NbW3S8 (P-6m2), -2.4% biaxial strain in the (0001) plane | PBE+D3(BJ) | E_strained − E_unstrained 19.46 meV/atom | mean in-plane stress (negative in compression) -7.510 GPa
NbP (P-6m2), biaxially strained by -0.75% in the (10-10) plane | optB88-vdW | cell volume per atom 16.2 Å³/atom